{"compound": "CaRh4P3", "space_group": "P4/mmm", "method": "r2SCAN", "intrinsic resistivity at 300 K [μΩ·cm]": 21.1}